Crystal	Symmetry	System	Theory	Result
C15 Pt2Pu	-	neutral vacancy on the Pu sublattice, simulation box of 24 atoms	PBEsol+SOC	DOS within ~0.4 eV of E_F 1.915 states/eV per atom; net magnetic moment of the simulation cell (spin only) 32.21 μB; maximum spin magnetic moment on a single atom 4.640 μB; largest single-atom μ_orb (magnitude) 2.889 μB
Mg3RhCu2	P-3m1	neutral Mg-on-Cu antisite, 36-atom cell	r2SCAN meta-GGA	DOS within ~0.4 eV of E_F 0.391 states/eV per atom
monoclinic Ni3Y	C2/m	Lu dopant on an Y site (16-fold site), site fraction 1/9	HSE06 hybrid DFT	DOS within ~0.4 eV of E_F 0.307 states/eV per atom; spin polarization around the Fermi energy 17.18 %; net magnetic moment of the simulation cell (spin only) 11.8 μB; maximum spin magnetic moment on a single atom 0.759 μB
trigonal PtY3Mg3Si2	P31m	Zn dopant on a Si site, site fraction 1/12	HSE06 hybrid DFT	DOS within ~0.4 eV of E_F 0.310 states/eV per atom